First-principles data

formula; space group; system; theory; result
AgZn2Au; P4/mmm; -; DFT (PBEsol); bulk modulus 126 GPa
ordered Mg0.5Hg0.5Te; Amm2; -; MS2; energy of formation -0.55 eV per atom
La2Sc4P2S; Cm; -; r2SCAN+D3(BJ); volume 22.6 Å³ per atom
Ni2Pt2Co3Mn; P-4m2; 12 GPa; r2SCAN meta-GGA; "density of states within about 0.2 eV of the Fermi level 0.544 states/eV per atom; spin polarisation near the Fermi level -49.79 %; largest spin moment on one atom 3.662 μB"